{"formula": "cubic SrSi2", "case": "(001)-oriented surface, 8.2 Å film", "xc": "PET-OMAD-S (machine-learned potential)", "surface formation energy [J/m²]": 0.81}
{"formula": "MgSi", "sg": "P-1", "case": "(010)-oriented surface, 11.5 Å film", "xc": "DFT (PBEsol)", "surface formation energy [J/m²]": 0.79}
{"formula": "zinc-blende CuI", "case": "(110)-oriented surface, 10.6 Å film", "xc": "DFT (PBEsol)", "surface formation energy [J/m²]": 0.16}
{"formula": "trigonal BaSi2", "sg": "P-3m1", "case": "(11-20) surface, 12.2 Å film", "xc": "r2SCAN meta-GGA", "remark": "doubtful: it includes the strain energy of another functional's geometry", "surface formation energy [J/m²]": 0.47}
{"formula": "hcp Pd", "sg": "P6_3/mmc", "case": "(0001)-oriented surface, 13.7 Å film", "xc": "PET-OMAD-S (machine-learned potential)", "surface formation energy [J/m²]": 1.46, "experiment": "Pd (fcc, Fm-3m): mean surface energy = 2.1 J/m²"}
{"formula": "chalcopyrite CuInSe2", "sg": "I-42d", "case": "(110) surface, 4.1 Å film", "xc": "PBE+D3(BJ)", "remark": "doubtful: it includes the strain energy of another functional's geometry", "surface formation energy [J/m²]": 0.56}
{"formula": "Mn2NiZn", "sg": "P4/mmm", "case": "(110)-oriented surface, 4.1 Å film", "xc": "DFT (PBEsol)", "remark": "doubtful: it includes the strain energy of another functional's geometry", "surface formation energy [J/m²]": 1.80}
{"formula": "Mg3ZnO4", "sg": "R-3m", "case": "(11-20)-oriented surface, 7.6 Å film", "xc": "rigid-ion Morse (force field)", "surface formation energy [J/m²]": 2.00}
{"formula": "VWSi4", "sg": "Cmmm", "case": "(010)-oriented surface, 3.9 Å film", "xc": "MACE-MPA-0 (machine-learned potential)", "surface formation energy [J/m²]": 2.13}
{"formula": "Mg2AuCd", "sg": "Fm-3m", "case": "(110)-oriented surface, 4.7 Å film", "xc": "WC", "remark": "doubtful: it includes the strain energy of another functional's geometry", "surface formation energy [J/m²]": 0.75}
{"formula": "Ru2PtNi", "sg": "P4mm", "case": "(110)-oriented surface, 9.5 Å film", "xc": "WC", "remark": "doubtful: it includes the strain energy of another functional's geometry", "surface formation energy [J/m²]": 2.85}
{"formula": "HfTiGe2Si2", "sg": "C2", "case": "(100)-oriented surface, 8.8 Å film", "xc": "PET-MAD-S 1.6 (machine-learned potential)", "surface formation energy [J/m²]": 1.55}